Calculated properties

With r²SCAN, we obtain for CoPaGeH (P-6m2, No. 187) a volume of 13.8 Å³ per atom.